Computed values

## calcium stannate/Ag0.5K0.5TaO3 heterojunction, coherently strained to (001)-oriented CaSnO3
a dielectric-dependent hybrid + spin-orbit coupling results
valence band lineup (CaSnO3 measured from Ag0.5K0.5TaO3): -0.877 eV
calculated Eg(CaSnO3): 4.986 eV
calculated Eg(K0.5Ag0.5TaO3): 3.593 eV

## LaScO3/PbZr0.5Ti0.5O3 on KTaO3(001)
a dielectric-dependent hybrid + spin-orbit coupling results
valence band lineup (LaScO3 measured from PbZr0.5Ti0.5O3): -0.924 eV
calculated Eg(LaScO3): 6.200 eV
calculated Eg(PbZr0.5Ti0.5O3): 3.133 eV